Calculations on bilayer NbSe2 (group 160) with r2SCAN+rVV10 (remark: this method failed a lab check: work of separation) yield a work of separation of 0.363 J/m². Calculations on the CuZn(110)/Y2Si2O7(110) interface with r2SCAN+rVV10 with HSE06 band edges yield an electron barrier of 2.55 eV. With r2SCAN+rVV10, we obtain for trigonal AgScSe2(10-10) on an orthorhombic Au2O3(100) substrate a work of separation of 2.60 J/m², a shortest distance across of 1.82 Å and an interface dipole of -0.52 eV. With r2SCAN with HSE06 band edges, we obtain for Zn deposited on ZnO(000-1) (remark: this method failed its lab check) an electron barrier of 0.04 eV and a hole barrier of 2.46 eV. With r2SCAN+rVV10 with HSE06 band edges, we obtain for the L12 Ni3Si(111)/hexagonal MoSe2(0001) contact (remark: this method failed a lab check: a barrier's change between two metals on one substrate) an electron barrier of 0.52 eV and a hole barrier of 0.88 eV. With HSE06 + spin-orbit coupling, we obtain for the InxAl1−xSb (x = 0.8125)/InAs1−xSbx (x = 0.8125) heterojunction on In0.8125Al0.1875Sb(001) (remark: a layer has next to no gap) an electron barrier from the first layer into the second of -0.439 eV, a hole barrier from the first layer into the second of -0.023 eV, a calculated first layer's gap of 0.423 eV and a calculated second layer's gap of -0.038 eV. Calculations on P6/mmm TaB2(0001) on I-42d ZnSnP2(110) with r2SCAN+rVV10 (remark: this method failed a lab check: work of separation) yield a work of separation of 3.21 J/m². With r2SCAN+rVV10, we obtain for cubic BaTe(100) on a cubic Bi4Si3O12(100) substrate a work of separation of 0.71 J/m², a shortest distance across of 2.48 Å and an interface dipole of -0.59 eV.